TaCo4Al3 (space group I4/mmm); GGA-PBEsol; formation energy: -0.55 eV/atom
CdSiBr$_6$ (space group #148); MS2; formation energy: -0.68 eV/atom